compound  symmetry  case  functional  workfunction [eV]
Sr₂Ag  C2/m  (110) surface plane, film 12.0 angstroms in thickness  DFT (PBEsol)  2.56